Simulation summary

HSE06 predicts that the N_C–Vac_Si center in 4H-silicon carbide in No. 186 (4H polytype, charge -2, spin 1/2, on the hexagonal site of C and the quasi-cubic site of Si, about C1 symmetry, nucleus: C with 3 Si at 1.83 to 1.84 Å, with the most spin) has an isotropic ¹³C hyperfine coupling a of 119 MHz, an axial ¹³C hyperfine coupling b (A∥ = a + 2b) of 59.7 MHz, a net spin on the atom (in its Voronoi cell) of 0.692 electrons, a net s spin on the atom (in its PAW sphere) of 0.028 electrons and a net p spin on the atom (in its PAW sphere) of 0.339 electrons.